Formula, Symmetry, Functional, Remark, Result
lanthanum aluminum sulfide La₂Al₂S, "R3̄m, rhombohedral", HSE06 hybrid DFT, without LO-TO splitting, ω_max(Γ) 418 1/cm
ScHBr₂, "P6₃/mmc, hexagonal", HSE06+D3(BJ), -, theoretical E_gap 3.5 eV
cadmium mercury zinc telluride CdHg₂ZnTe₄, "P4̄m2, tetragonal", evGW0@r2SCAN, -, theoretical E_gap 0.8 eV
BaSrCu4, Immm, r2SCAN meta-GGA, -, volume 23 Å³/atom